Simulation summary

Within DFT (r2SCAN), Ti6Co2Ir (Immm) is found to have a colour CIELAB (L*) of 81, a colour CIELAB (a*) of 0.00, a colour CIELAB (b*) of 2 and a colour CIELAB (C*) of 2.
Bi2Ta3Se6 (P63/mcm) was studied in r2SCAN+rVV10, where its colour CIELAB (L*) equals 66, its colour CIELAB (a*) equals 0.00, its colour CIELAB (b*) equals 0.00 and its colour CIELAB (C*) equals 0.00.